Computed values

At the HSE06 level, orthorhombic AsGaIn₃PSb₂ (Amm2) shows a mixing energy relative to In₃GaAs₂Sb₂ and In₃GaP₂Sb₂ in the Amm2 structure of 12.96 meV/atom.
According to LDA, Mg2Zn3SSe4 (R3m) has a directionally averaged hole effective mass (harmonic mean) of 0.359 m_0.
At the HSE06 level, orthorhombic Co₂Sc₂Si (Immm) (remark: doubtful: it includes the strain energy of another functional's geometry) shows an E_form of -0.36 eV/atom.
According to HSE06, the (11-20) surface of CaLaAsSe (R3m) (6.4 Å film) has a calculated band-gap energy of 0.85 eV.
At the WC level, the (010) surface of orthorhombic Au₃La₃Pd₂ (Cmcm) (slab thickness = 10.5 Å) (remark: doubtful: it includes the strain energy of another functional's geometry) shows a surface formation energy of 1.19 J/m2.
According to N12, SrRh2As2 (P21/c) has an average DOS within approximately ±0.4 eV of the Fermi level of 0.460 states/eV per atom.
According to r2SCAN, K_La in hexagonal AuLaSi (P-6m2) (1 in every 8 substituted) has a substitution energy E_sub of 2.58 eV.
According to PBEsol, hexagonal C₂SeSnV₄ (P-6m2) has a mean atomic volume of 12.5 Å³/atom.